DFT results

DFT-PBEsol gives LiO (P$\bar{6}$2m) (+1% uniaxial strain along [1-100]) a strain-induced change in total energy of 0.251 meV atom⁻¹ and a stress along the uniaxial loading direction (positive for tension) of 1.554 GPa.

HISS+SOC gives TaP (I41md) (-2.4% uniaxial strain along [001]) a strain-induced change in total energy of 6.909 meV atom⁻¹ and a stress along the uniaxial loading direction (positive for tension) of -6.130 GPa.

DFT-PBEsol predicts that ZrRu$_{2}$Si (Fm$\bar{3}$m) (-2% uniaxial strain along [001]) has a strain-induced change in total energy of 6.663 meV atom⁻¹ and a stress along the uniaxial loading direction (positive for tension) of -7.439 GPa.

DFT-PBEsol gives Mg4SSe3 (Pm-3m) (-1.5% uniaxial strain along [001]) a strain-induced change in total energy of 1.729 meV atom⁻¹ and a stress along the uniaxial loading direction (positive for tension) of -1.912 GPa.

MACE-MPA-0+D3(BJ) (machine-learned potential) gives CsKRb$_{2}$Mg$_{4}$P$_{4}$ (I4mm) (-1% biaxial strain in the (100) plane) a strain-induced change in total energy of 1.237 meV atom⁻¹ and an average of the two in-plane principal stresses (tension taken as positive) of -0.800 GPa.

DFT-PBEsol predicts that GeSi$_{7}$ (Cm) (-2.4% biaxial strain in the (001) plane) has a strain-induced change in total energy of 14.01 meV atom⁻¹ and an average of the two in-plane principal stresses (tension taken as positive) of -4.672 GPa.

DFT-r2SCAN predicts that zinc-blende AlSb (-1% uniaxial strain along [111]) has a strain-induced change in total energy of 0.916 meV atom⁻¹ and a stress along the uniaxial loading direction (positive for tension) of -0.997 GPa.

MS-PBEl predicts that Ca$_{2}$SSe (R$\bar{3}$m) (+0.75% uniaxial strain along [0001]) has a strain-induced change in total energy of 0.367 meV atom⁻¹ and a stress along the uniaxial loading direction (positive for tension) of 0.594 GPa.

DFT-r2SCAN predicts that macedonite (PbTiO$_{3}$) (+4.5% shear strain between [110] and [001]) has a strain-induced change in total energy of 4.384 meV atom⁻¹ and a shear stress of 2.389 GPa.

MACE-MPA-0+D3(BJ) (machine-learned potential) predicts that ε-InSe (+1.5% uniaxial strain along [11-20]) has a strain-induced change in total energy of 1.113 meV atom⁻¹ and a stress along the uniaxial loading direction (positive for tension) of 0.776 GPa.

DFT-r2SCAN gives cubic KTaO$_{3}$ (+2.4% shear strain between [001] and [110]) a strain-induced change in total energy of 2.460 meV atom⁻¹ and a shear stress of 2.585 GPa.

PET-OMAD-S (machine-learned potential) predicts that CaSn$_{2}$S$_{3}$ (I4/mmm) (+1.5% uniaxial strain along [100]) has a strain-induced change in total energy of 0.965 meV atom⁻¹ and a stress along the uniaxial loading direction (positive for tension) of 0.882 GPa.

DFT-r2SCAN gives rock-salt MgSe (Fm$\bar{3}$m) (+1.8% shear strain between [110] and [001]) a strain-induced change in total energy of 1.005 meV atom⁻¹ and a shear stress of 0.880 GPa.

PET-MAD-S 1.6 (machine-learned potential) predicts that Be2Hg2ZnS5 (I-4m2) (-3.6% uniaxial strain along [110]) has a strain-induced change in total energy of 4.441 meV atom⁻¹ and a stress along the uniaxial loading direction (positive for tension) of -1.959 GPa.

r2SCAN-L predicts that Mg2CdHg4S7 (R3m) (+1.5% biaxial strain in the (0001) plane) has a strain-induced change in total energy of 2.820 meV atom⁻¹ and an average of the two in-plane principal stresses (tension taken as positive) of 1.336 GPa.

r2SCAN-L gives chalcopyrite-type CuPN$_{2}$ (-1.6% biaxial strain in the (110) plane) a strain-induced change in total energy of 6.717 meV atom⁻¹ and an average of the two in-plane principal stresses (tension taken as positive) of -6.814 GPa.

r2SCAN+rVV10 predicts that CaZnP (C2/m) (+2% uniaxial strain along [010]) has a strain-induced change in total energy of 2.004 meV atom⁻¹ and a stress along the uniaxial loading direction (positive for tension) of 1.497 GPa.

PET-MAD-S 1.6+D3(BJ) (machine-learned potential) predicts that ZnGa$_{2}$GeN$_{4}$ (I$\bar{4}$2m) (+4.5% biaxial strain in the (001) plane, other dimensions held) has a strain-induced change in total energy of 53.65 meV atom⁻¹ and an average of the two in-plane principal stresses (tension taken as positive) of 15.51 GPa.

r2SCAN+D3(BJ) gives Al2S3 (C2/m) (-3% biaxial strain in the (001) plane, other dimensions held) a strain-induced change in total energy of 18.13 meV atom⁻¹ and an average of the two in-plane principal stresses (tension taken as positive) of -4.622 GPa.

DFT-PBEsol predicts that MgHgO$_{2}$ (R$\bar{3}$m) (+1% uniaxial strain along [1-100]) has a strain-induced change in total energy of 0.408 meV atom⁻¹ and a stress along the uniaxial loading direction (positive for tension) of 1.216 GPa.

PET-MAD-S 1.6 (machine-learned potential) predicts that SrSeO4 (I41/a) (-2.25% biaxial strain in the (001) plane, other dimensions held) has a strain-induced change in total energy of 9.366 meV atom⁻¹ and an average of the two in-plane principal stresses (tension taken as positive) of -5.136 GPa.

DFT-PBEsol gives w-AlN (+2% uniaxial strain along [0001]) a strain-induced change in total energy of 4.128 meV atom⁻¹ and a stress along the uniaxial loading direction (positive for tension) of 6.508 GPa.

DFT-r2SCAN gives wurtzite BeTe (+2.4% biaxial strain in the (0001) plane) a strain-induced change in total energy of 11.38 meV atom⁻¹ and an average of the two in-plane principal stresses (tension taken as positive) of 3.215 GPa.

r2SCAN+rVV10 predicts that ScInZnSe$_{3}$ (Cmcm) (-1% biaxial strain in the (010) plane) has a strain-induced change in total energy of 1.403 meV atom⁻¹ and an average of the two in-plane principal stresses (tension taken as positive) of -0.949 GPa.

SevenNet-0+D3(BJ) (machine-learned potential) predicts that Be$_{2}$Sn$_{2}$P$_{3}$As (C2) (+2.4% biaxial strain in the (001) plane, other dimensions held) has a strain-induced change in total energy of 11.97 meV atom⁻¹ and an average of the two in-plane principal stresses (tension taken as positive) of 3.812 GPa.

DFT-r2SCAN predicts that RaS2 (C2/c) (-1.6% biaxial strain in the (001) plane) has a strain-induced change in total energy of 2.523 meV atom⁻¹ and an average of the two in-plane principal stresses (tension taken as positive) of -0.790 GPa.

DFT-PBEsol gives Rb$_{2}$PdH$_{6}$ (Fm$\bar{3}$m) (-1.6% uniaxial strain along [110]) a strain-induced change in total energy of 0.258 meV atom⁻¹ and a stress along the uniaxial loading direction (positive for tension) of -0.309 GPa.

revTPSS predicts that FeSeS (Pmn2$_{1}$) (+0.75% shear strain between [010] and [001]) has a strain-induced change in total energy of 0.347 meV atom⁻¹ and a shear stress of 1.004 GPa.

vdW-DF3-opt2 gives NaYRuH$_{6}$ (F$\bar{4}$3m) (-0.8% biaxial strain in the (111) plane) a strain-induced change in total energy of 0.633 meV atom⁻¹ and an average of the two in-plane principal stresses (tension taken as positive) of -1.220 GPa.

DFT-PBEsol gives Cd$_{5}$Se$_{3}$Te$_{2}$ (Imm2) (+1.6% biaxial strain in the (010) plane) a strain-induced change in total energy of 3.510 meV atom⁻¹ and an average of the two in-plane principal stresses (tension taken as positive) of 1.155 GPa.

MACE-MPA-0 (machine-learned potential) predicts that MgLi$_{2}$SiTe$_{4}$ (I$\bar{4}$2m) (-2% uniaxial strain along [100]) has a strain-induced change in total energy of 0.792 meV atom⁻¹ and a stress along the uniaxial loading direction (positive for tension) of -0.399 GPa.

r2SCAN+D3(BJ) gives Na$_{2}$CsNbO$_{4}$ (I$\bar{4}$2m) (-3% biaxial strain in the (001) plane, other dimensions held) a strain-induced change in total energy of 13.43 meV atom⁻¹ and an average of the two in-plane principal stresses (tension taken as positive) of -4.426 GPa.